- freestanding ZrO2 membrane with (001) faces and 6 cation layers, derived from the antipolar orthorhombic Pbca polymorph, indexing cell: 10.1 × 5.3 × 5.1 Å, surfaces: bare, defects per 53 Å² cell: 2 La_Zr and 1 V_O, dopant position: outermost cation layer: PBEsol on r2SCAN+rVV10 geometries (remark: not checked against measurements) La dopant formation energy with hexagonal La2O3 as source and monoclinic ZrO2 as sink -0.744 eV per La, change in the vacuum level difference across the slab relative to the undoped slab (surface closer to the dopants minus surface farther away) -1.17 eV